Simulation summary

single Mn atom on free-standing graphene with a V4 pore formed by removing a C atom together with its three nearest neighbours, 6 rim atoms each capped by one H | r2SCAN+rVV10 (remark: this method missed its lab check) | energy at the top of the pass-through barrier, relative to the atom far from the sheet: -0.41 eV | energy at the top of the pass-through path measured from the adatom state on the pristine monolayer: 0.00 eV
zircon-type hafnium(IV) silicate, manganese in an interstitial position, at the chemical-potential limit giving the lowest formation energy, Δμ(Mn) = -0.03 eV (elemental reference) | r2SCAN with HSE06 band edges (remark: a lower state may be missing; not checked against measurements) | defect formation energy at mid-gap: 3.10 eV
gaseous Hf(NHMe)(OMe)3, name: trimethoxo(methylamido)hafnium | G0W0@ωB97X-D3(BJ)//ωB97X-D3(BJ) (remark: not checked against measurements) | IE of occupied level 1, numbered from the top with degenerate levels merged: 8.5 eV | IE of occupied level 2, numbered from the top with degenerate levels merged: 10.0 eV | IE of occupied level 3, numbered from the top with degenerate levels merged: 10.3 eV | IE of occupied level 4, numbered from the top with degenerate levels merged: 10.5 eV | IE of occupied level 5, numbered from the top with degenerate levels merged: 11.0 eV | IE of occupied level 6, numbered from the top with degenerate levels merged: 11.7 eV
divanadium nitride (V2N) (P-31m, #162), rhodium in an interstitial position | RPBE on r2SCAN geometries (remark: not checked against measurements) | solution energy of Rh relative to bulk Rh: 4.17 eV
beta-trisilicon tetranitride (P6_3/m, #176), complex of a hafnium dopant on a silicon site and an oxygen dopant on a nitrogen site, charge +1, on the N site with 3 Si at 1.73 Å, atom: N with 2 Si at 1.70 to 1.71 Å and 1 Hf at 1.97 Å, 2.0 Å from the defect | HSE06 ΔSCF on r2SCAN geometries (remark: such values missed their lab check) | N 1s core-level shift relative to the same site in the perfect crystal: -0.21 eV | N 1s core-level binding energy shift relative to the average over N sites in the perfect crystal: -0.11 eV
amorphous phase of In-Ga-Zn-O with 1:1:4 cation stoichiometry, O atom (neighbours Ga at 1.85 Å (which has 4 O), Zn at 1.91 Å (4 O), In at 2.11 Å (5 O)), no defects, quench #5, broadening = 1 eV, energy calibrated to expt. ZnO peak | r2SCAN with half a core hole (remark: not checked against measurements; a learned potential made the glass) | O K-edge XANES peak height (absolute cross section, peak 1 of 3): 0.95 Mb | σ_peak (O K-edge, 2nd of 3 peaks): 0.81 Mb | oxygen K-edge X-ray absorption cross section at peak 3 of 3: 0.49 Mb
wurtzite gallium mononitride (P6_3mc, #186), sulfur dopant on a nitrogen site, q = +1, C3v | HSE06 at r2SCAN's lattice | average S–Ga bond length over 4 bonds to the defect S: 2.253 Å
bilayer of SnSSe (S-Sn-Se from the bottom) in AbC AcB stacking, stacking listed bottom to top, anions in uppercase | r2SCAN+rVV10 | interlayer spacing d (between the facing atomic planes): 3.113 Å | wavenumber of the rigid-layer shear mode: 16.3 cm^-1 | layer-breathing mode (LBM) frequency for rigid layers: 28.8 cm^-1